Simulation summary

Crystal; Case; Theory; Remark; W self-force constant along the softest principal axis [eV/Å²]; Intermediate principal on-site spring constant k_mid of tungsten [eV/Å²]; on-site spring constant k_max of tungsten in the direction of greatest stiffness [eV/Å²]
cubic boron phosphide; interstitial W, charge-neutral; r²SCAN; "rough, as a distortion around the defect is nearly unstable; its structure depends on the supercell's size"; 33.3; 35.3; 35.3